First-principles data

* cubic KMgSb in F-43m: r²SCAN formation energy -0.43 eV/atom